Computed values

Within r²SCAN+rVV10, AlHMe2 adsorbed on Si0.5Ge0.5(100)-(2×1), with one H on each dimer atom (adsorbed without dissociation, 0.82/nm²) (remark: one random arrangement of the alloy) is found to have a d_min(Al_ads-H_surf) of 2.19 angstrom, a largest Al-H bond length change, adsorbed minus free molecule of 0.020 angstrom and a largest Al-C bond length change, adsorbed minus free molecule of 0.010 angstrom. Within r²SCAN+rVV10, AlMe2(OiPr) adsorbed on Si(110), with one H on each top Si atom (adsorbed without dissociation, 0.80/nm²) is found to have a d_min(Al_ads-H_surf) of 2.21 angstrom. AlCl₃ on Ge(110) whose top Ge atoms each carry one H (adsorbed without dissociation, 0.74/nm²) was studied in r²SCAN+rVV10, where its d_min(Al_ads-H_surf) equals 1.83 angstrom and its largest Al-Cl bond length change, adsorbed minus free molecule equals 0.033 angstrom.